Computed values

According to DFT (PBE), VNbC₂ (P6̄m2) has a ρλ figure of merit for basal-plane transport of 10.87 10⁻¹⁶ Ω m² and an out-of-plane (c-axis) ρλ product of 5.791 10⁻¹⁶ Ω m².